{"formula": "cubic Nb12SeS3", "sg": "Fm-3", "xc": "MS-PBEl", "remark": "doubtful: it includes the strain energy of another functional's geometry", "energy of mixing from Nb3S and Nb3Se in the Pm-3n structure [meV/atom]": 2.888}